| Crystal | Symmetry | System | Theory | Result |
|---|---|---|---|---|
| trigonal WSeS | P3̄m1, No. 164 | (0001) slab | r2SCAN+D4 | surface energy per unit area 0.17 J/m2 |
| tetragonal Mg₂FeIr₅B₂ | P4/mbm, No. 127 | - | r²SCAN | net spin moment 0.00 μB/atom |